Computed values

DFT (r2SCAN) run on Y2Si4CN6 in P2_1/c finished: largest ω_LO among the polar modes = 1035 cm-1
HSE06 with spin–orbit coupling run on α-PtO2 in P-3m1, holes finished: absolute Seebeck coefficient S(T = 300 K) at doping level N = 1e+18 cm⁻³ = 753 μV/K, absolute Seebeck coefficient S(T = 300 K) at doping level N = 1e+19 cm⁻³ = 554 μV/K, absolute Seebeck coefficient S(T = 300 K) at doping level N = 1e+20 cm⁻³ = 356 μV/K, absolute Seebeck coefficient S(T = 300 K) at doping level N = 1e+21 cm⁻³ = 159 μV/K
DFT (r2SCAN) run on Hg3BeS4 in I-42m, at 300 K finished: median phonon MFP for thermal transport = 11 nm, median group velocity v_g of the heat carriers = 1.4 km/s, median relaxation time of heat-carrying phonons = 5.6 ps
r2SCAN with spin–orbit coupling run on Ba4Hf3O10 in I4/mmm, hole-type charge carriers finished: absolute Seebeck coefficient S(T = 900 K) at doping level N = 1e+18 cm⁻³ = 865 μV/K, absolute Seebeck coefficient S(T = 900 K) at doping level N = 1e+19 cm⁻³ = 666 μV/K, absolute Seebeck coefficient S(T = 900 K) at doping level N = 1e+20 cm⁻³ = 468 μV/K, absolute Seebeck coefficient S(T = 900 K) at doping level N = 1e+21 cm⁻³ = 270 μV/K
HSE06 with spin–orbit coupling run on Bi2O2(SeO4) in Ccce, electrons finished: absolute Seebeck coefficient S(T = 300 K) at doping level N = 1e+18 cm⁻³ = -432 μV/K, absolute Seebeck coefficient S(T = 300 K) at doping level N = 1e+19 cm⁻³ = -239 μV/K, absolute Seebeck coefficient S(T = 300 K) at doping level N = 1e+20 cm⁻³ = -85 μV/K, absolute Seebeck coefficient S(T = 300 K) at doping level N = 1e+21 cm⁻³ = -17 μV/K
r2SCAN+U run on Mg2ZnMnO4 in I-42m finished: per-axis rms displacement of Mg atoms from equilibrium at 298 K = 0.079 angstrom, per-axis rms displacement of Zn atoms from equilibrium at 298 K = 0.083 angstrom, per-axis rms displacement of Mn atoms from equilibrium at 298 K = 0.085 angstrom, per-axis rms displacement of O atoms from equilibrium at 298 K = 0.082 angstrom
r2SCAN+rVV10 run on Dy2CdTe4 in Fd-3m, at 300 K finished: frequency below which phonons contribute 50% of κ_L in 100 nm grains = 27 cm-1, frequency below which phonons contribute 90% of κ_L in 100 nm grains = 86 cm-1
r2SCAN+U run on ZnMnSnO4 in P4_122, at 600 K finished: a-axis lattice thermal conductivity = 3.1 W/(m K), lattice thermal conductivity along [010] = 3.1 W/(m K), c-axis lattice thermal conductivity = 3.5 W/(m K)
r2SCAN+rVV10 run on MoSeS in P-3m1 finished: F_vib(50 K) = 46 meV per atom, F_vib(100 K) = 44 meV per atom, F_vib(200 K) = 32 meV per atom, F_vib(298 K) = 11 meV per atom, F_vib(600 K) = -95 meV per atom, F_vib(1000 K) = -293 meV per atom
r2SCAN+U run on RbMoO(PO4)Cl in P4/nmm finished: ΔH_f = -2.26 eV/atom
DFT (r2SCAN) run on Rb2Ti6O13 in C2/m finished: electronic part of the relative permittivity (ε_el) = 4.82, ionic dielectric constant = 31.3, index of refraction (n) = 2.20, birefringence = 0.224, sub-bandgap reflectance = 0.140, electronic contribution to the polarizability = 36.5 Å³ per formula unit
DFT (r2SCAN) run on AgCuIn2S4 in I-42m finished: ΔH_f = -0.60 eV/atom
r2SCAN with spin–orbit coupling run on Ca2MgTeO6 in P21/c, holes (remark: The holes are so heavy that they may hop rather than move in bands, which the calculation assumes) finished: absolute Seebeck coefficient S(T = 900 K) at doping level N = 1e+18 cm⁻³ = 885 μV/K, absolute Seebeck coefficient S(T = 900 K) at doping level N = 1e+19 cm⁻³ = 687 μV/K, absolute Seebeck coefficient S(T = 900 K) at doping level N = 1e+20 cm⁻³ = 488 μV/K, absolute Seebeck coefficient S(T = 900 K) at doping level N = 1e+21 cm⁻³ = 291 μV/K
r2SCAN+rVV10 run on CuGa2Cl8 in P2_1/c finished: isochoric specific heat capacity (298 K) = 0.518 kJ/(kg K)
hybrid DFT (HSE06) run on zinc-blende InSb in F-43m, 3d5/2 core orbital of indium finished: electron binding energy with the valence band edge E_v taken as zero = 441.51 eV
r2SCAN+rVV10 run on BaSr3S4 in P4/mmm, at 600 K finished: phonon frequency at which cumulative κ_lat reaches 50% of the total = 49 cm-1, phonon frequency at which cumulative κ_lat reaches 90% of the total = 117 cm-1